Calculated properties

When monoclinic Ti$_{3}$Zr$_{2}$N$_{6}$ (#12) is calculated with PBEsol, the net spin moment is 0.00 μB/atom.
We ran HSE06 on CsKAgNbS4 (Fdd2) and found that its computed min. direct gap is 3.14 eV.
When Pt2AuSe6 (C2/m) is calculated with r2SCAN, the computed bandgap is 0.00 eV.
We ran r2SCAN+rVV10 on monoclinic CaO$_{2}$ (#15) and found that its V/N is 12.2 Å^3/atom.
We ran PBEsol on hexagonal GaHfPd$_{2}$ (#194) and found that its formation energy per atom is -0.77 eV per atom.
We ran r2SCAN on the hexagonal Pb$_{3}$LiSiSe$_{4}$Br$_{3}$ (10$\bar{1}$0) surface (#173) (another cut) and found that its specific surface energy is 0.20 J/m2.
When TiO2 (Cmcm) is calculated with the study of doping limits (r2SCAN, against HSE06's band edges), the VBM-referenced Fermi energy at the hole-doping limit is 1.54 eV and the n-type doping limit (E$_{CBM}$ − E$_{F}$) is -0.51 eV.
When tetragonal NiZn$_{2}$O$_{4}$ (#91) is calculated with r2SCAN, the compression modulus is 190 GPa.